DFT results

Calculations on antisite nitrogen on the germanium sublattice (N_Ge) in orthorhombic BeGeN2 (Pna21) (in equilibrium with the phases into which the crystal would decompose) with r2SCAN with HSE06 band edges yield a defect formation energy ΔH_D,q (q = +1, E_F = E_V) of 5.65 eV, a defect formation energy ΔH_D,q (q = 0, E_F = E_V) of 7.51 eV, a defect formation energy ΔH_D,q (q = -1, E_F = E_V) of 10.46 eV, a defect formation energy ΔH_D,q (q = -2, E_F = E_V) of 13.87 eV and a defect formation energy ΔH_D,q (q = -3, E_F = E_V) of 18.31 eV.

Calculations on a cadmium interstitial (Cd_i) in wurtzite cadmium(II) telluride (in the growth that favours it most) with r2SCAN+rVV10 with HSE06 band edges (remark: further charges may be stable) yield a defect formation energy ΔH_D,q (q = +2, E_F = E_V) of -0.31 eV, a defect formation energy ΔH_D,q (q = +1, E_F = E_V) of 0.46 eV and a defect formation energy ΔH_D,q (q = 0, E_F = E_V) of 1.62 eV.